According to r²SCAN, V$_5$Mn$_4$Ir (P4/mmm) has a ΔE$_f$ of -0.27 eV atom⁻¹.
At the r²SCAN level, Pd$_3$Sn$_2$Te$_2$ (P2$_1$/c) shows a ΔE$_f$ of -0.39 eV atom⁻¹.
At the r²SCAN level, TaPt$_6$Sn (P4/mmm) shows a ΔE$_f$ of -0.55 eV atom⁻¹.
At the r²SCAN level, Ni$_2$AuZn (P4/mmm) shows a ΔE$_f$ of -0.09 eV atom⁻¹.
At the r²SCAN level, SrAg2SnGe (I4mm) shows a ΔE$_f$ of -0.36 eV atom⁻¹.
According to r²SCAN, ordered Ba$_{0.5}$Sr$_{0.5}$Ni (Amm2) has a ΔE$_f$ of 0.07 eV atom⁻¹.
According to r²SCAN+rVV10, HoPaSe$_4$ (C2/m) has a ΔE$_f$ of -1.76 eV atom⁻¹.
According to r²SCAN, Li$_2$Ba$_2$RuO$_6$ (C2/m) has a ΔE$_f$ of -2.11 eV atom⁻¹.
At the r²SCAN level, IrIn$_2$ (I4/mcm) shows a ΔE$_f$ of -0.24 eV atom⁻¹.
At the r²SCAN+rVV10 level, LiNpBr6 (R-3) shows a ΔE$_f$ of -1.40 eV atom⁻¹.
At the r²SCAN level, Y$_4$Ni$_3$RuSi$_4$ (P$\bar{4}$m2) shows a ΔE$_f$ of -0.82 eV atom⁻¹.
According to r²SCAN, Ba$_3$Mg$_2$PuO$_9$ (P$\bar{3}$m1) has a ΔE$_f$ of -2.79 eV atom⁻¹.